r2SCAN+rVV10 gives regular bond between two silicon atoms near the Si(001)/Si4O5N2 interface (1.0 Å into the Si from interface 1, total charge 0, reaction: among the atoms of Si-Si + HCl, a step that breaks Si-Si and Cl-H and forms Si-H, Si-Cl and Si-H) (remark: one path at one site in one model; not checked against measurements) an energy of the initial state relative to the neutral site alone and HCl in the gas of -0.47 eV and an energy of the final state relative to the neutral site alone and HCl in the gas of -0.25 eV.